DFT results

1. Sr$_4$PbS$_5$ (I4/m, no. 87): PET-MAD-S 1.6 (machine-learned potential) formation energy -2.15 eV/atom
2. WSn2S4Se2 (P1), P1 order: r2SCAN+rVV10 formation energy -0.54 eV/atom
3. FeAu$_9$Cu$_2$ (P4/mmm, no. 123): r²SCAN (remark: doubtful: it includes the strain energy of another functional's geometry) formation energy 0.03 eV/atom
4. ordered Sn$_{0.5}$Ge$_{0.5}$S (P4/mmm, no. 123): r²SCAN formation energy -0.23 eV/atom
5. Fr$_3$HCl$_2$ (P-3m1, no. 164): HSE formation energy -1.37 eV/atom
6. SbSeBr (antimony selenobromide) (P6$_3$mc, no. 186): MACE-MPA-0+D3(BJ) (machine-learned potential) formation energy -0.57 eV/atom
7. Fe$_4$IrAl$_5$ (P4/mmm, no. 123): PET-OMat-S (machine-learned potential) formation energy -0.46 eV/atom
8. Mg$_4$Au$_8$Al$_3$Si (Pm-3m, no. 221): HSE (remark: doubtful: it includes the strain energy of another functional's geometry) formation energy -0.39 eV/atom
9. C$_7$H$_5$P (Pc, no. 7): r2SCAN+D3(BJ)-ATM formation energy 0.20 eV/atom
10. Cu$_4$RuAl$_5$ (P4/mmm, no. 123): PET-OMat-S (machine-learned potential) formation energy -0.32 eV/atom
11. TaTi3Bi2P2 (P3m1): r2SCAN+rVV10 formation energy -0.71 eV/atom
12. Sn$_2$HgZnS$_4$ (Cm, no. 8): MACE-MPA-0 (machine-learned potential) formation energy -0.39 eV/atom
13. MnHgI2 (C2/m): r²SCAN (remark: doubtful: it includes the strain energy of another functional's geometry) formation energy -0.68 eV/atom
14. LiZrIrSn (F-43m, no. 216): GGA-PBEsol formation energy -0.81 eV/atom
15. TlIF6 (R-3m): HSE (remark: doubtful: it includes the strain energy of another functional's geometry) formation energy -1.60 eV/atom
16. Mg2PbS3 (P-3m1): SCAN (remark: doubtful: it includes the strain energy of another functional's geometry) formation energy -1.27 eV/atom
17. Ga$_4$B$_3$P$_7$ (R3, no. 146): HSE formation energy -0.34 eV/atom
18. La$_4$GeZrO$_{10}$ (Amm2, no. 38): MACE-MPA-0 (machine-learned potential) formation energy -3.20 eV/atom
19. HgSnBi$_2$ (P4/mmm, no. 123): DFT-LDA (remark: doubtful: it includes the strain energy of another functional's geometry) formation energy 0.17 eV/atom
20. USbTe (P4/nmm): r²SCAN formation energy -0.96 eV/atom
21. CsMg$_3$ZnBiAs$_2$ (Pmm2, no. 25): GGA-PBEsol formation energy -0.43 eV/atom
22. VRu$_3$ (Pm-3m, no. 221): r²SCAN formation energy -0.09 eV/atom
23. Ir3CuZn4 (Cmcm): SevenNet-0 (machine-learned potential) formation energy -0.17 eV/atom
24. Hf$_2$TiV$_2$Se$_{10}$ (P-3m1, no. 164): HSE (remark: doubtful: it includes the strain energy of another functional's geometry) formation energy -1.17 eV/atom